DFT results

Compound & Space group & System & experimental value & Method & Remark & Result \\
\hline
YbCu$_2$ & P6$_3$/mmc, No. 194 & neutral copper-on-ytterbium antisite, 36-atom cell, Yb-rich growth conditions & - & PET-OMat-S (machine-learned potential) & - & defect formation energy 1.00 eV \\
MgZn$_4$Se$_4$Te & Cm, No. 8 & (0 1 0) slab, slab thickness = 8.2 Å & - & r2SCAN+D3(BJ) & - & ionization energy 5.92 eV \\
V$_4$NiGa & Cmmm, No. 65 & (1 0 0) slab, slab thickness = 9.8 Å & - & MVS & - & work function 4.67 eV \\
Y$_8$C$_3$NS$_4$ & R$\bar{3}$m, No. 166 & chlorine substituting for sulfur (site 2 of 2), 1-in-8 replacement & - & r2SCAN+rVV10+SOC & doubtful: it includes the strain energy of another functional's geometry & substitution energy 0.71 eV \\
NaIrPb$_2$O$_6$ & R3, No. 146 & vanadium substituting for lead (site 1 of 2), 1-in-6 replacement & - & r2SCAN+SOC & - & density of states within about 0.4 eV of the Fermi level 0.364 states/eV per atom \\
Si4C & Imm2 & neutral Cu interstitial, 30-atom cell & - & DFT-PBEsol & - & density of states within about 0.4 eV of the Fermi level 0.142 states/eV per atom \\
Ca2La3Ir2 & C2/m & (110) surface, 11.2 Å film & - & vdW-DF2 & - & work function 2.01 eV \\
Ru$_3$Ir$_2$Ni & P3m1, No. 156 & - & - & DFT-PBEsol & without LO-TO splitting & top optical phonon 275 cm-1 \\
CaMoO$_4$ & P4/nbm, No. 125 & - & CaMoO4 (I41/a): formation enthalpy -1541.4 kJ/mol, or -2.6626 eV/atom (single crystal, 298 K) & DFT-PBEsol & - & energy of formation -2.57 eV/atom \\
Y$_2$HfP$_3$ & I4/mmm, No. 139 & neutral hafnium-on-yttrium antisite, 30-atom supercell & - & MS-PBEl & - & density of states within about 0.4 eV of the Fermi level 0.280 states/eV per atom \\
Sc$_2$HfZn$_6$ & P6/mmm, No. 191 & (10$\bar{1}$0) slab, slab thickness = 19.3 Å & - & optB88-vdW & doubtful: it includes the strain energy of another functional's geometry & surface energy 1.57 J/m2 \\
Mg$_3$La$_4$ & Cmmm, No. 65 & - & - & DFT-PBEsol & - & density of states within about 0.4 eV of the Fermi level 1.383 states/eV per atom \\
PtNi$_3$Al$_6$ & P3m1, No. 156 & - & - & DFT-PBEsol & without LO-TO splitting & top optical phonon 390 cm-1 \\
BaIn$_2$S$_2$Se$_2$ & Cccm, No. 66 & arsenic substituting for sulfur, 1-in-8 replacement & - & SCAN+rVV10 & - & net spin moment of the cell 1 μB; largest spin moment on one atom 0.353 μB \\
GeS$_2$ & P4$_2$/nmc, No. 137 & bismuth substituting for sulfur, 1-in-16 replacement & - & r2SCAN+rVV10 & - & substitution energy 1.63 eV \\
NbCo$_2$ & Fd$\bar{3}$m, No. 227 & gold substituting for niobium, 1-in-8 replacement & - & DFT-PBEsol & - & density of states within about 0.4 eV of the Fermi level 1.461 states/eV per atom; spin polarisation near the Fermi level -10.30 %; largest spin moment on one atom 0.340 μB \\
Mn & P6$_3$/mmc, No. 194 & (0001) slab, slab thickness = 4.0 Å & - & DFT-HSE06 & doubtful: it includes the strain energy of another functional's geometry & surface energy 2.94 J/m2 \\
In$_4$N$_2$AsSb & Pmm2, No. 25 & phosphorus substituting for arsenic, 1-in-4 replacement & - & DFT-r2SCAN & - & substitution energy -0.15 eV \\
fluorite-type PtSn$_2$ & Fm$\bar{3}$m, No. 225 & (3 1 1) slab, slab thickness = 7.8 Å & - & r2SCAN+rVV10 & - & density of states within about 0.2 eV of the Fermi level 0.371 states/eV per atom \\
Rb$_2$ZrCl$_4$Br$_2$ & I4/m, No. 87 & (1 0 1) slab, slab thickness = 6.0 Å & - & GAM & doubtful: it includes the strain energy of another functional's geometry & surface energy 0.07 J/m2 \\
Pd3Au2SnAs2 & Cm & - & - & DFT-PBEsol & doubtful: the cell and its end members may not have kept one structure & energy of mixing from Au5SnAs2 and Pd5SnAs2 in the Immm structure -9.639 meV/atom \\
V$_{11}$Pt & Immm, No. 71 & - & - & DFT-PBEsol & - & lowest optical phonon at the zone centre (negative if imaginary) 135.3 cm⁻¹ \\
Hg$_3$Zn$_2$Te$_5$ & I$\bar{4}$m2, No. 119 & - & - & DFT-PBEsol & - & shear modulus (Hill average) 17.06 GPa; Young's modulus (Hill average) 45.42 GPa; elastic constant C11 71.56 GPa; elastic constant C12 25.02 GPa; elastic constant C13 38.07 GPa; elastic constant C33 58.89 GPa \\
RhAg$_{2}$Cl$_{6}$ & R$\bar{3}$ & - & - & DFT-PBEsol & - & density of states within about 0.4 eV of the Fermi level 0.879 states/eV per atom \\
Ni$_2$Zn$_3$Ge & Fd$\bar{3}$m, No. 227 & - & a = 10.881 Å (Ni2SiZn3 type, X-ray diffraction) & DFT-r2SCAN & - & lattice constant a 10.76 Å \\
Rb$_2$AlGaSe$_3$S & P1, No. 1 & - & - & DFT-HSE06 & - & volume 32.2 Å³/atom \\
Ta$_2$VFe & Fm$\bar{3}$m, No. 225 & - & - & DFT-HSE06 & doubtful: it includes the strain energy of another functional's geometry & energy of formation 0.16 eV/atom \\
BaSrCd$_3$Hg & R3m, No. 160 & - & - & rMS-RPBEl & - & density of states within about 0.4 eV of the Fermi level 0.666 states/eV per atom \\
Sc$_2$GaAlN$_4$ & I$\bar{4}$, No. 82 & indium substituting for aluminum, 1-in-4 replacement & - & DFT-r2SCAN & - & computed widest gap near the Fermi level 3.170 eV; computed gap between filled and empty levels 3.170 eV \\
MgV$_2$Cl$_6$ & C2/m, No. 12 & isolated sheet, 2L & - & r2SCAN+D3(BJ) & not the ground state & largest spin moment on one atom 2.624 μB \\
BaCaAs2 & P-6m2 & - & - & DFT-PBEsol & - & shear modulus (Hill average) 24.08 GPa; Young's modulus (Hill average) 60.87 GPa; elastic constant C11 72.79 GPa; elastic constant C12 34.23 GPa; elastic constant C13 24.41 GPa; elastic constant C33 75.25 GPa \\
NbWGeSi3 & P4mm & neutral Si-on-Nb antisite, 24-atom cell, from the pure elements & - & DFT-r2SCAN & - & defect formation energy 4.81 eV \\